Simulation summary

optPBE-vdW predicts that Ba2CuCd4Al3 [#115] has a DOS within ~0.2 eV of EF of 0.518 states/eV per atom.
WC predicts that CuHf [#221] has a DOS within ~0.2 eV of EF of 1.455 states/eV per atom, a Fermi-surface average of vF of 2.594 10⁵ m/s, a largest local spin magnetic moment μ_spin of 0.000 Bohr magnetons and a spin polarisation of the electronic states near the Fermi level of 8.59 %.
r2SCAN+D4 predicts that SbAl3N2P2 [#156] has a DOS within ~0.2 eV of EF of 0.173 states/eV per atom.
DFT (LDA) predicts that WTa2Si2C5 [#160] (in the unit cell of WTi2Si2C5) has a DOS within ~0.2 eV of EF of 0.396 states/eV per atom.
DFT (LDA) predicts that MnIr3Al2 [P-3m1] has a DOS within ~0.2 eV of EF of 0.350 states/eV per atom, a spin polarisation of the electronic states near the Fermi level of 95.10 %, a largest local spin magnetic moment μ_spin of 3.183 Bohr magnetons, a MAE (positive for easy axis) of 0.248 meV/atom, a magnetocrystalline anisotropy energy per unit volume (positive values favor an easy axis) of 3.027 MJ/m³ and an orbital moment m_orb of the most strongly magnetic element of 0.096 Bohr magnetons.
AM05 predicts that Ti2Se [#194] (in the unit cell of Hf2Se) has a DOS within ~0.2 eV of EF of 0.815 states/eV per atom.
DFT (r2SCAN) predicts that TiHfIn [#129] has a DOS within ~0.2 eV of EF of 0.925 states/eV per atom.
DFT (LDA) gives Ru2CoAl3 [P4/mmm] a DOS within ~0.2 eV of EF of 0.682 states/eV per atom.